DFT results

formula, symmetry, theory, result
orthorhombic Hg3MgSTe3, Amm2, N12, bulk modulus 39 GPa
monoclinic AlMg2, C2/c, r2SCAN, elastic Debye temperature 332.4 K